First-principles data

B2GP-PLYP-D3(BJ)//ωB97X-D3(BJ) predicts that the gas-phase dissociative ionization e⁻ + SnMeF2 → SnF2⁺ + CH3 + 2 e⁻ (remark: not checked against measurements) has a thermochemical threshold at 0 K of 11.80 eV.
transition-state theory on rev-vdW-DF2//r2SCAN+rVV10 gives the reaction HexSH → SH* + C6H13* (HexSH = hexanethiol) on clean Cu(111) (0.88 nm² cell, gas at 10 Pa) (remark: this method missed its lab check on sticking probabilities; crowded by its periodic images; the product can fall back, so it assumes a further step that takes 1 s; with estimated vibrations) a log10 of the net rate per site in s⁻¹ at 150 °C, for this reaction in the absence of competing ones of -3.0, a log10 of the net rate per site in s⁻¹ at 250 °C, for this reaction in the absence of competing ones of -5.2, a log10 of the net rate per site in s⁻¹ at 350 °C, for this reaction in the absence of competing ones of -6.7 and a log10 of the net rate per site in s⁻¹ at 450 °C, for this reaction in the absence of competing ones of -7.7.
DD-PBE0 on HSE06 geometries predicts that the Si vacancy (V_Si) in sinoite (disilicon dinitride oxide) (charge -3, spin 1/2, about C1 symmetry, nucleus: N with 3 Si at 1.69 to 1.75 Å, 2.79 Å from the atom with the most spin) has a ¹⁴N Fermi contact hyperfine constant of 3.04 MHz, an axial part b of the ¹⁴N hyperfine interaction (A∥ = a_iso + 2b) of 1.61 MHz, a ¹⁴N nuclear quadrupole coupling constant of -2.19 MHz and a N↑ − N↓ in the atom's Voronoi cell of 0.025 electrons.
r2SCAN on r2SCAN+rVV10 geometries predicts that the reaction Si-C + H2O → Si-OH + H-C of one molecule with one Si-C bond in amorphous Si42C10O64 cell representing H-free SiOC with 9 at.% C (at one 1.98 Å bond picked for a low product, with the attacked Si bonded to 3 O and 1 C, and the leaving C to 4 Si at angles of 108°, 108° and 120° to the bond) (remark: barely checked against measurements; the glass is a bond-switching model; other bonds change too; probably about 0.2 eV too low, to judge by coupled cluster on molecules; the highest of 3 saddles; includes the molecule's move from another atom, where it may react more easily; a higher saddle may lie on the way) has a barrier to reaction from the molecule's energetically most favourable state beside the bond of 1.32 eV.
harmonic transition-state theory on RPBE//rev-vdW-DF2 predicts that transfer of the CH3C(CH2)C(CH2)CH2 ligand from adsorbed Ru(CH3C(CH2)C(CH2)CH2) to the Ru(10-15) surface, giving Ru* and CH3C(CH2)C(CH2)CH2* (remark: the saddle has no imaginary mode on a rigid slab; the barrier may be far too high, as the path may not begin at the reactant's lowest pose) has a log10 of the forward rate constant in s⁻¹ at 200 °C of 4.3, a log10 of the forward rate constant in s⁻¹ at 300 °C of 5.9, a log10 of the forward rate constant in s⁻¹ at 400 °C of 7.0 and a log10 of the reverse rate constant in s⁻¹ at 300 °C, per site at unit coverages of 7.4.
ωB97M-V/SMD//B3LYP-D4 predicts that the first intermediate in the aqueous cleavage of the Si-O bond of Si(OH)F2-OSiH3 (a cluster model of SiO2) by H2SO4 (3 further explicit waters, etchant at 1 mol/L, its parts already together, associative path; at this point: adduct) has a Wiberg bond index of the Si–O bond to the leaving group of 0.71, an intrinsic atomic orbital partial charge on the central silicon atom of 1.99 e and an IAO partial charge of the leaving oxygen atom of -1.02 e.
a collision-limit estimate on ωB97M-V//PBE0-D3(BJ) with Lindemann falloff predicts that the gas-phase reaction Cu(iPr-amd) → Cu + iPr-amd (iPr-amd: N,N'-diisopropylacetamidinate) (remark: not checked against measurements) has a log10 of the upper limit to the rate constant in s⁻¹ at 300 °C in 100 Pa of N2 of -7.6.
optB88-vdW//rev-vdW-DF2 gives the splitting of adsorbed Ta(CH3O)3(NH2) into adsorbed Ta(CH3O)3(NH) and one hydrogen adatom on the nitrogen-terminated (10-11) plane of epsilon-phase TaN (remark: the same calculation in rev-vdW-DF2 missed its lab check; a stray imaginary mode, so a lower structure may lie near) a reaction barrier measured from the adsorbed reactant of 1.12 eV.
transition-state theory on rev-vdW-DF2//r2SCAN+rVV10 predicts that the reaction O-H* + HfCp2Cl2 → O-Hf(C5H5)2Cl* + HCl (HfCp2Cl2 = dichlorobis(cyclopentadienyl)hafnium) at a full inhibitor layer of acetic acid (bound by AcOH + OH* → C2H3O2* + H2O; 6.7 per nm²), less one molecule per cell, on amorphous HfO2 surface bearing 6.7 OH groups per nm² (1.19 nm² cell, gas at 10 Pa) (remark: not checked against measurements; a lower path may exist; a surface atom is drawn up, over an unknown barrier; an unconfirmed saddle; one patch of a glass that a learned potential made; with estimated vibrations) has a log10 of the rate constant from the adsorbed state in s⁻¹ at 250 °C of -5.7.
transition-state theory on r2SCAN+rVV10 gives the reaction Sb(CH3)3(g) → Sb(CH3)2* + CH3* (dissociative adsorption) at two bonded surface atoms (bare Ge and bare Ge) on hydrogen-passivated germanium (110) surface outside the reaction site (1.36 nm² cell) (remark: this method missed its lab check on barriers; a higher saddle may lie on the way) a log10 of the rate constant in s⁻¹ from the adsorbed state at 300 °C of -1.1, a log10 of the rate constant in s⁻¹ from the adsorbed state at 400 °C of 1.0 and a log10 of the rate constant in s⁻¹ from the adsorbed state at 500 °C of 2.5.
ωB97M-V//ωB97X-D3(BJ) predicts that gaseous Se(vinyl)2 (name: divinylselenium) has a ΔE_relax (cation, neutral geometry → cation geometry) of -0.24 eV.
r2SCAN-D4//ωB97X-D3(BJ) gives the gas-phase dissociative electron attachment e⁻ + MoO2Et → MoO2 + C2H5⁻ (remark: not checked against measurements) a thermochemical threshold at 0 K of 3.44 eV.